Q: What does PET-OMat-S (machine-learned potential) give for YLu3Zr2P6 (Amm2)?
A: The formation energy from the elements is -1.52 eV atom⁻¹.

Task: estimate the r2SCAN+SOC result for In3PAsSb (P3m1).
Answer: formation energy from the elements -0.30 eV atom⁻¹